First-principles data

With RPBE, we obtain for C diffusion in bulk hcp Ru (remark: the same calculation in r2SCAN missed its lab check) an E(substitutional C) − E(most stable C state there) of 1.84 eV and a ΔE(C_i) relative to the most stable C state there of 0.00 eV.